* TaCo2Ni (I-4m2), (1 0 0) surface, 7.2 Å film: r²SCAN (remark: doubtful) work function Φ 4.48 eV
* CaCr2O6 (C2/m), point defect Y_Ca, 1 in 4: HSE06 calculated maximum bandgap in the neighbourhood of the Fermi energy 1.070 eV, calculated gap between the highest occupied and lowest unoccupied levels 0.000 eV, total magnetization of the cell 9 μB, largest atomic spin magnetic moment 1.596 μB